First-principles data

Formula & Symmetry & Functional & Result \\
\hline
Mn2 Si2 Y1 (105) & #139 & r²SCAN & work function 3.6 eV \\
Ca$_3$MgTe$_4$ (201) surface & Cmmm & r²SCAN+rVV10 & surface energy 0.4 J/m² \\
Y$_4$Ga$_2$O & I4/mmm & r²SCAN+rVV10 & formation energy -1.3 eV per atom \\
BaGd$_2$MgO$_5$ & P4/mbm & HSE06 & calculated least direct gap 3.99 eV; calculated band gap with spin-orbit coupling 3.99 eV \\
Cd$_2$SiAs$_4$ (001) surface & Pnma & r²SCAN & surface energy 0.3 J/m² \\
Cu$_2$CdSnTe$_2$Se$_2$ & Fmm2 & r²SCAN+rVV10 & shear modulus 21 GPa; Young's modulus 55 GPa \\
MgCd7O8 & P3m1 & r²SCAN & volume 16 Å³ per atom \\
Y$_3$Ni$_4$Si$_4$ & Immm & r²SCAN & bulk modulus 128 GPa \\
Ba2BiIrO6 & R-3 & r²SCAN+rVV10 & net magnetic moment 0.0 μB per atom \\
W$_{11}$Mo$_5$ & Pm & BEEF-vdW & volume 16 Å³ per atom \\
LiBa$_3$Pb$_3$ & C2/m & r²SCAN+rVV10 & net magnetic moment 0.0 μB per atom \\
AgZnGaSe$_3$ & Cm & HSE06+D3 & volume 23 Å³ per atom \\
Cu$_2$SnSeS$_2$ & Cc & r²SCAN+rVV10 & volume 21 Å³ per atom \\
SrIn$_2$As$_2$ & P6$_3$/mmc & r²SCANh & net magnetic moment 0.0 μB per atom \\
LiBiSi$_2$O$_6$ & C2/c & HSE06 & calculated least direct gap 5.10 eV; calculated band gap with spin-orbit coupling 4.64 eV \\
LiRh3Zn4 & I4/mmm & r²SCAN & net magnetic moment 0.0 μB per atom \\
MnFe$_8$ & I4/mmm & r²SCAN & largest atomic moment 3.12 μB; magnetisation 0.00 T; size of the spin polarisation at Fermi level 0.00 %; lead of parallel spins over the best other order -20 meV per magnetic atom \\
Nb$_4$AlC$_2$ & Cmcm & r²SCAN+rVV10 & shear modulus 116 GPa; Young's modulus 296 GPa \\
TcNi$_2$ & Immm & r²SCAN & adsorption energy of H by r2SCAN -0.71 eV; adsorption energy of O by r2SCAN -0.56 eV; adsorption energy of H less that of O by r2SCAN -0.14 eV \\
Cu$_5$O$_2$(PO$_4$)$_2$ & P-1 & r²SCAN & largest atomic moment 0.65 μB; magnetisation 0.00 T; lead of parallel spins over the best other order -25 meV per magnetic atom \\
half-Heusler MgPtSb & F-43m & r²SCAN & density 9.09 g/cm³; energy above competing phases -101 meV/atom; cohesive energy 4.10 eV/atom; states at Fermi level 0.40 per eV per atom \\
BaCdSbF & P4/nmm & HSE06+D3 & calculated band gap 0.9 eV \\
Cu$_2$CdSiSe$_4$ (001) surface & I-42m & RPBE & adsorption energy of C by RPBE 4.62 eV \\
Ca$_8$TaMo$_{15}$O$_{32}$ & C2 & r²SCAN+U & formation energy -2.4 eV per atom \\
MgNi$_4$O$_8$ & R3m & r²SCAN+U & volume 10 Å³ per atom \\
Cs2SiAs2 & Ibam & r²SCAN+rVV10 & density 4.21 g/cm³; energy above competing phases -95 meV/atom; cohesive energy 3.12 eV/atom \\
BiAsO$_4$ & I4$_1$/a & an optimally tuned hybrid with spin-orbit coupling & calculated band gap 4.3 eV \\
Cu$_3$ZnV$_4$O$_{14}$ & P1 & r²SCAN+U & formation energy -1.9 eV per atom \\
V$_3$MoO$_6$ & R3 & r²SCANh & volume 10 Å³ per atom \\
Ta2Ga & I4/mcm & r²SCAN & net magnetic moment 0.0 μB per atom \\
CaPt$_3$P & P4/nmm & r²SCAN & net magnetic moment 0.0 μB per atom \\
Tc$_5$Co$_2$ & R-3m & r²SCAN & formation energy 0.2 eV per atom \\